First-principles data

The reaction [C2H5S]* + HfCl4 → Cl* + [C2H5S]HfCl3 at a full inhibitor layer of ethanethiol (bound by EtSH + OH* → C2H5S* + H2O; 3.3 per nm²) on amorphous HfO2 with 6.7 OH per nm² (1.19 nm² cell) was studied in HSE06-D3(BJ)//r2SCAN+rVV10 (remark: not checked against measurements; from a constrained structure, not a true saddle; one patch of a glass that a learned potential made; the constraint may raise the top; the products lie above the transition state), where its transition-state energy (relative to the separated reactants) equals -0.75 eV.